formula, space group, case, functional, remark, result
alpha-Al2O3, R-3c, "N on O's site next to Si on Al's site, in its lowest form at each charge", HSE06, not checked against measurements, ε(+/0) − Ev 2.25 eV; pressure derivative of the (+1/0) level position above the valence-band maximum -4 meV/GPa; d[EC − ε(+1/0)]/dP 55 meV/GPa
hafnium dioxide, Pca2₁, "Si on the Hf site, net spin 1 μB at charge -1 and 0 μB at charge -2", HISS, this method missed its lab check, ε(-/2-) − Ev 5.88 eV; Ec − ε(-/2-) 1.09 eV